Calculated properties

Formula, Symmetry, System, Functional, H–S nearest-neighbour bond length for charge 0 [Å], H–S nearest-neighbour bond length for charge -1 [Å]
2H-WS2, P63/mmc, interstitial H, DD-RSH-CAM, 1.41, 1.47